Calculated properties

* Al2FeCa2Si4BO16 [P-1]: r2SCAN+U electrons per atom (filled shells, B 2p) 1.0, band centre from the valence band top (filled shells, B 2p) -6.83 eV, electrons per atom (filled shells, O 2p) 5.2, band centre from the valence band top (filled shells, O 2p) -3.79 eV
* intermetallic La3YAg4 [P4/mmm]: r2SCAN electrons per atom (filled shells, La 5d) 2.3, band centre from the Fermi level (filled shells, La 5d) -1.70 eV, electrons per atom (filled shells, La 4f) 0.1, band centre from the Fermi level (filled shells, La 4f) -1.46 eV, electrons per atom (filled shells, Y 4d) 2.1, band centre from the Fermi level (filled shells, Y 4d) -1.90 eV
* YCaIO6 [P-31c]: r2SCAN electron mass (in the ab plane) 0.74 m_e, electron mass (along c) 0.93 m_e
* BaRh5P2 (barium rhodium phosphide) [Immm]: r2SCAN elastic constant (C44) 37.9 GPa, elastic constant (C55) 107 GPa, elastic constant (C66) 67.1 GPa